baddeleyite (ZrO2), substitutional Ca on the Zr site, charge -1, spin 1/2, about C1 symmetry, nucleus: Zr with 7 O at 2.05 to 2.24 Å, 2.22 Å from the atom with the most spin / HSE06 (remark: this charge is never the stable one; the isotropic part lacks core polarization) / axial hyperfine parameter b of ⁹¹Zr (defined by A∥ = a + 2b) 0.54 MHz